Calculated properties

Mg2HfZr3In6 (space group I4mm) was studied in optB86b-vdW (remark: doubtful: it includes the strain energy of another functional's geometry), where its energy of mixing from MgHf2In3 and MgZr2In3 in the P4/mmm structure equals -0.060 meV/atom.